DFT results

compound & space group & functional & density of states within about 0.4 eV of the Fermi energy [states/eV per atom] \\
\hline
BiCd$_4$Pd$_4$ & C2/m, #12 & hybrid DFT (HSE06) & 0.297 \\